Computed values

evGW0@PBEsol gives Cd6MgZnS8 (space group Pm) a theoretical band gap of 2.22 eV. DFT-PBEsol gives Au$_{2}$Pd$_{6}$Pt (space group C2/m) a theoretical band gap of 0.00 eV. HSE06+D3(BJ) gives SnGe$_{3}$Se$_{4}$S$_{4}$ (space group P1) a theoretical band gap of 2.46 eV. r2SCAN+rVV10 predicts that the (11-20) surface of Co2PtNiCu4 (space group P3m1) (6.4 Å film) has a theoretical band gap of 0.00 eV. r2SCAN+rVV10 predicts that the intermetallic CaScTaIr<sub>2</sub> (100) surface (space group I-4m2) (film thickness 4.3 Å) has a theoretical band gap of 0.00 eV. DFT (LDA) predicts that the BiSnInMg (1 1 0) surface (space group P4mm) (14.6 Å thick film) has a theoretical band gap of 0.00 eV. DFT-PBEsol gives Ga$_{4}$B$_{2}$P$_{4}$SbAs (space group C222) a theoretical band gap of 0.00 eV. MGGAC gives the Al$_{3}$Ga$_{2}$ (10$\bar{1}$1) surface (space group R$\bar{3}$m) (10.0 Å thick film) a theoretical band gap of 0.00 eV.